{"compound": "W2MoReSe8", "space_group": "Pmm2", "method": "GFN1-xTB (tight binding)", "remark": "doubtful: it relaxed to a cell whose proportions differ from the given one's by over 8%; without LO-TO splitting", "highest-frequency Γ mode without LO–TO splitting [cm-1]": 303}